First-principles data

crystal & space group & theory & n_∞ & electronic dielectric constant & refractive index at 589 nm & Δn(λ → ∞) & birefringence (λ = 589 nm) & photon energy at which the direct absorption coefficient reaches 1 μm⁻¹ [eV] \\
\hline
Pd2FrO3 & R-3m & r²SCAN shifted to the HSE06 gap & 2.31 & 5.36 & 2.58 & 0.412 & 0.599 & 2.19 \\